Calculated properties

Formula, Space group, Theory, Density of states within about 0.4 eV of the Fermi level [states/eV per atom]
ZrTaGaC, #186, TASK, 0.282